We ran MACE-MPA-0 (machine-learned potential) on CoMoNb6 (No. 47) and found that its frequency of the lowest Γ-point optical mode (negative values denote imaginary frequencies) is 120.6 cm-1.
When Al3PtTi2 (No. 194) is calculated with MACE-MPA-0 (machine-learned potential), the frequency of the lowest Γ-point optical mode (negative values denote imaginary frequencies) is 60.19 cm-1.